crystal	space group	case	method	electron affinity [eV]
Ca2O4Zr(010) surface	Pbam, orthorhombic	thickness t = 14.7 Å	r²SCAN+D3(BJ)-ATM	1.16
Br2ORb4(100) surface	I4/mmm, tetragonal	thickness t = 8.1 Å	PBEsol+D3	1.25
α-dimagnesium tricarbide(100) surface	-	thickness t = 7.9 Å	LDA	3.97
HfSn2Se6	P-31m	sheet, 1 layer	HSE06+D3	5.55
AuBa2P(11-20) surface	R3m, rhombohedral	thickness t = 4.6 Å	HISS+SOC	1.72
ordered Mg0.25Zn0.75Te(11-20) surface	P3m1, trigonal	thickness t = 6.5 Å	r²SCAN+rVV10	3.29
HfP2Sr(11-20) surface	R3m, rhombohedral	thickness t = 7.6 Å	HISS	2.90
F12NiV2	P-1, triclinic	2D sheet, 2-layer	rVV10	7.12